Simulation summary

- Pd3Au5 (P-6m2): a learned potential, quasi-harmonic to first order, on a structure that the potential relaxed and DFT didn't axial thermal expansivity (1/c)(dc/dT) at 300 K from an ML potential 9.2 ppm/K
- Tl2Cd3Te4 (Pm), no spin: r2SCAN+rVV10 atomic volume 33.9 Å3/atom
- monoclinic copper(II) metavanadate (CuV2O6) (C2, no. 5): r2SCAN+U density 3.11 g/cm3, formation energy with respect to competing phases 41 meV per atom
- CaLa3Mg5 (P4/nmm): r2SCAN ΔE_f -0.12 eV/atom
- monoclinic BiP2O6F (P2_1/c, no. 14): r2SCAN+rVV10 atomic volume 13.1 Å3/atom
- half-Heusler YNiSb, type: ZrBeSi: derived from the RPA on a second structure type (on r2SCAN's orbitals) abs(ΔE_RPA) vs. the ZrBeSi-type phase 95 meV per atom
- trigonal nickel silicide NiSi9 (P-3, no. 147): r2SCAN calculated electronic band gap 0.00 eV
- tetragonal zinc zirconium nitride ZnZrN (P4/nmm, no. 129): r2SCAN ΔE_f -1.07 eV/atom
- Zn3WO6 (R3): r2SCAN density 7.36 g/cm3, formation energy with respect to competing phases 58 meV per atom, E_coh per atom 4.82 eV/atom
- rhombohedral Sn3SbAs (R-3m, no. 166): r2SCAN+rVV10 atomic volume 29.1 Å3/atom
- full-Heusler Li2TlBi: r2SCAN+rVV10 atomic volume 22.4 Å3/atom
- triclinic Gd4MgMnCr2O12 (P-1, no. 2), couplings: orders-hse06, transition: Curie, tesla: 5: HSE06 fit to orders, Monte Carlo T_C (HSE06, energy mapping) 32 K
- hexagonal copper hafnium oxide Cu2HfO3 (P-62m, no. 189): r2SCAN calculated electronic band gap 1.34 eV
- trigonal magnesium oxide Mg3O2 (P-3m1, no. 164): r2SCAN ΔE_f -2.21 eV/atom
- trigonal nickel hafnium telluride NiHf2Te2 (P-3m1, no. 164): r2SCAN+rVV10 density 8.98 g/cm3, formation energy with respect to competing phases 314 meV per atom, E_coh per atom 5.13 eV/atom, density of states at the Fermi level 0.83 per eV per atom
- orthorhombic cesium strontium bromide (CsSrBr3) (Pnma, no. 62), (010) surface plane: r2SCAN specific surface energy 0.20 J/m²
- WFe3C (P4/mmm): r2SCAN modulus of rigidity 117 GPa, Young's modulus 302 GPa
- orthorhombic CoAl2 intermetallic (Pnma, no. 62): r2SCAN ΔE_f -0.34 eV/atom
- In3Sn2As3 (R3m): r2SCAN+rVV10 magnetization M 0.00 μ_B/atom
- alpha-titanium(II) oxide (C2/m, no. 12): r2SCAN calculated electronic band gap 0.00 eV
- MnP-type palladium monosilicide (Pnma, no. 62): r2SCAN density 7.56 g/cm3, formation energy with respect to competing phases 2 meV per atom, E_coh per atom 4.89 eV/atom, density of states at the Fermi level 0.25 per eV per atom; vs observed: density = 7.76 g/cm³ (MnP type)
- CuFeSc2O6 (Cm): r2SCAN+U magnetization M 0.00 μ_B/atom
- hexagonal FePtGa intermetallic (P6_3/mmc, no. 194): r2SCAN modulus of rigidity 42 GPa, Young's modulus 116 GPa
- Y3NiBS7 (P63): HSE06 calculated direct band gap 2.84 eV
- monoclinic AgSi3As5 (P2/c, no. 13): r2SCAN+rVV10 density 4.83 g/cm3, formation energy with respect to competing phases 93 meV per atom, E_coh per atom 3.66 eV/atom, density of states at the Fermi level 0.20 per eV per atom
- trigonal aluminum tungsten oxide Al2WO6 (P-31m, no. 162): r2SCAN atomic volume 9.3 Å3/atom
- monoclinic Cr4Sb2P3 (P2_1, no. 4): r2SCAN+rVV10 atomic volume 17.8 Å3/atom
- tetragonal chromium boride Cr4B (P-4m2, no. 115): r2SCAN density 6.62 g/cm3, formation energy with respect to competing phases 9 meV per atom, E_coh per atom 4.19 eV/atom, density of states at the Fermi level 0.28 per eV per atom; vs observed: Cr4B (Fddd): density = 6.24 g/cm³ (X-ray)
- ZrTi5C3 (C2/m): PBEsol+DMFT at 600 K with a fixed double counting, paramagnetic paramagnetic DMFT band gap 0.0 eV, correlation-induced mass enhancement calculated with DMFT 1.14, DMFT-calculated electronic heat capacity coefficient per f.u. 15.5 mJ/(mol K²), instantaneous on-site magnetic moment m_inst (DMFT) 1.58 μ_B, long-time local moment from DMFT 0.12 μ_B
- orthorhombic strontium zirconium oxide SrZr2O5 (Cmcm, no. 63): r2SCAN calculated electronic band gap 4.75 eV
- monoclinic Co6Al19 intermetallic (C2/m, no. 12): r2SCAN atomic volume 14.2 Å3/atom
- CoHfSnO6 (P21212): r2SCAN+U+rVV10 atomic volume 11.0 Å3/atom